Simulation summary

Ga on the Si site (next to 2 Si and 2 Sn) in ordered Sn0.25Si0.75 (P-4m2) (1 in 24) was studied in GGA-PBE, where its lattice parameter a equals 4.059 Å, its cell length c equals 5.823 Å, its average bond length at the dopant site (4 nearest neighbors) equals 2.525 Å and its volume change per atom equals 0.400 %.
Within SCAN, a (11-20)-oriented surface of CrCsS2 (R-3m) (7.3 Å film) (remark: doubtful: it includes the strain energy of another functional's geometry) is found to have a surface energy of 0.41 J/m2.